Calculated properties

Crystal	Case	Theory	Remark	Result
adsorbed CH3CH on Cu(111)	-	r²SCAN+rVV10//rev-vdW-DF2	the same calculation in rev-vdW-DF2 missed its lab check	reaction energy of formation from gaseous CH4 and gaseous H2 2.46 eV
an interstitial H2 molecule in amorphous In-Ga-Zn oxide (In:Ga:Zn = 1:4:1)	mean over sites beside voids, Fermi level at the conduction band minimum, against H2 gas	HSE06 (relaxed in HSE06)	a learned potential made the glass; not checked against measurements	energy of formation at charge 0 with H2 remaining intact 0.30 eV
AlH(CH3)2Br adsorbed on Al/Sc-terminated Al3Sc(111)	-	rev-vdW-DF2	this method missed its lab check; some starts fell apart, so it may be short-lived	energy of formation from Al(s), HBr(g), CH4(g) and H2(g) -1.51 eV
atomic H adsorbed on Al-terminated θ-CuAl2(001) precovered with 6.8 CH3 per nm²	supercell area of 1.46 nm²	optB88-vdW//rev-vdW-DF2	the same calculation in rev-vdW-DF2 missed its lab check on clean surfaces; the surface itself rearranges	formation energy with H2(g) as the reference state -0.16 eV; shift in adsorption energy vs. the clean surface (positive if weaker) -0.02 eV
H_i in a-In-Ga-Zn-O (In:Ga:Zn = 2:2:1)	mean over 8 sites with 2 In around the site, Fermi level at the conduction band minimum, against ½H2	HSE06	a learned potential made the glass; not checked against measurements	E_form at charge -1 (only hydride sites included at charge -1) 1.13 eV
interstitial O in amorphous Ga-Zn oxide (Ga:Zn = 1:1)	at a site where it rests at charge 0 as a peroxide ion, with O bonded to Zn at 1.99 Å, Ga at 2.01 Å, and O bonded to Ga at 1.89 Å, Fermi level at the conduction band minimum, against ½O2	HSE06	a learned potential made the glass; not checked against measurements, and a related check on crystals missed; a single hole may be bound too weakly; one site in one model; includes a lasting rearrangement of the glass	E_f (q = -1) -0.06 eV
cyclo[C(CHCH2)CHCHCHCH](ads) on Ni(111)	-	r²SCAN+rVV10//rev-vdW-DF2	the same calculation in rev-vdW-DF2 missed its lab check	reaction energy of formation from gaseous CH4 and gaseous H2 6.57 eV
F_i in a-In-Ga-Zn-O (In:Ga:Zn = 4:2:3)	fluoride site in the -1 state, F–cation distances 2.00 Å (Zn), 2.24 Å (In), 2.25 Å (In), E_F at the CB edge, vs. ½F2	HSE06 (relaxed in HSE06)	a learned potential made the glass; not checked against measurements; one site in one model	E_f (q = -1) -2.83 eV
+2 charged peroxide defect (self-trapped holes) in amorphous indium gallium zinc oxide (In:Ga:Zn = 1:3:2)	within a few Å of an O site at E_V, initially d(O–Ga) = 1.82 Å and d(O–Zn) = 1.91, 2.07 Å, E_F = E_C, vs. pristine film	HSE06	a learned potential made the glass; not checked against measurements, and a related check on crystals missed; one site in one model	E_f (q = +2) 4.24 eV
adsorbed CH2C on Al/Ir-terminated IrAl(110)	-	rev-vdW-DF2	this method missed its lab check	reaction energy of formation from gaseous CH4 and gaseous H2 2.31 eV
incoming O atom adsorbed on Mo(110) with 11.4 O per nm² already on the surface	supercell area of 1.75 nm²	rev-vdW-DF2	this method missed its lab check on clean surfaces; the layer rearranges into a lower form than its reference	reaction energy of formation from gaseous H2O and gaseous H2 -1.02 eV
adsorbed CFC(O)O on Ir(111)	-	r²SCAN+rVV10//rev-vdW-DF2	the same calculation in rev-vdW-DF2 missed its lab check	formation energy relative to H2O(g), CH4(g), HF(g) and H2(g) 3.92 eV
adsorbed Co(PF3)2 on Co(0001)	-	optB88-vdW//rev-vdW-DF2	the same calculation in rev-vdW-DF2 missed its lab check; a bond is so stretched that an adsorbate may be little more than its pieces; a ligand is bound by another atom than usual	energy of formation from Co(s), HF(g), PH3(g) and H2(g) -4.88 eV
COH adsorbed on the Si-terminated NbSi2(10-12) surface	-	r²SCAN+rVV10//rev-vdW-DF2	the same calculation in rev-vdW-DF2 missed its lab check	reaction energy to form it from the gases CH4, H2O and H2 2.01 eV
near-interface oxygen vacancy in a-Al2O3/a-InGaZn4O7	5.2 Å deep in a-Al2O3 from interface 1, bonded to 3 Al, for E_F at the valence band edge of a-InGaZn4O7 and O2 molecules as the reservoir	HSE06	one site in one model; a nearby site is lower; a lower state of another sort isn't counted; includes a wider rearrangement of the stack; not converged with the cell's size; a lower structure may be missing; not checked against measurements	E_f (q = +2) -1.35 eV
Si(CH3)(OC(CF3)(CHC(CF3)(O))) on Ru(0001)	-	rev-vdW-DF2	this method missed its lab check	formation energy relative to CH4(g), SiH4(g), H2O(g), HF(g) and H2(g) 6.09 eV
CH3CC on the silicon-terminated (021) surface of C49-phase TiSi2 (lattice parameters a < c < b)	-	r²SCAN+rVV10//rev-vdW-DF2	the same calculation in rev-vdW-DF2 missed its lab check	reaction energy of formation from gaseous CH4 and gaseous H2 3.48 eV
F on O's site in amorphous In-Ga oxide (In:Ga = 3:1)	at an O site originally bonded to In at 2.14 Å, In at 2.19 Å, In at 2.28 Å, Fermi level at the conduction band minimum, against ½F2 and ½O2	HSE06	a learned potential made the glass; not checked against measurements; one site in one model	E_f (q = +1) -1.61 eV
oxygen interstitial in a-Ga2O3	at a site where it rests at charge 0 as a peroxide ion, with O bonded to Ga at 2.14 Å, Ga at 2.16 Å, and O bonded to Ga at 1.84 Å, Fermi level at the conduction band minimum, against ½O2	r2SCAN	a learned potential made the glass; not checked against measurements, and a related check on crystals missed; one site in one model	E_f (q = 0) 0.37 eV; E_f (q = -2) -2.56 eV
CH3CCH3 surface species on an WSi2(112) slab (tetragonal, Si-terminated)	-	RPBE//rev-vdW-DF2	the same calculation in rev-vdW-DF2 missed its lab check	reaction energy of formation from gaseous CH4 and gaseous H2 2.86 eV
O_i in a-In-Ga-Zn-O (In:Ga:Zn = 3:1:1)	at a site where it rests at charge 0 as a peroxide ion, with O bonded to Ga at 1.97 Å, In at 2.19 Å, and O bonded to Zn at 2.01 Å, In at 2.20 Å, Fermi level at the conduction band minimum, against ½O2	HISS	a learned potential made the glass; not checked against measurements, and a related check on crystals missed; a single hole may be bound too weakly; one site in one model; a lower form of another sort isn't counted	E_f (q = -1) 0.83 eV
a-InGaZnO (In:Ga:Zn = 4:1:1) with one O atom replaced by N	O site, original bond lengths 2.02 Å (Zn) and 2.16, 2.16, 2.39 Å (In), Fermi energy at the CBM, relative to ½N2 and ½O2	HSE06	a learned potential made the glass; not checked against measurements, and a related check on crystals missed; one site in one model	E_f (q = +1) 5.47 eV; E_f (q = -1) 4.13 eV
surface-bound Ta(CH3C(CH2)CH3)Cl4 on Al3Ta(110) with aluminum termination	-	rev-vdW-DF2	this method missed its lab check; some starts fell apart, so it may be short-lived	energy of formation from Ta(s), CH4(g), HCl(g) and H2(g) -1.97 eV
interstitial F in amorphous In-Ga oxide (In:Ga = 1:2)	at a site where it rests at charge -1 as a fluoride ion, with F bonded to In at 2.11 Å, In at 2.13 Å, Fermi level at the conduction band minimum, against ½F2	HISS	a learned potential made the glass; not checked against measurements; one site in one model; includes a lasting rearrangement of the glass	E_f (q = -1) -3.78 eV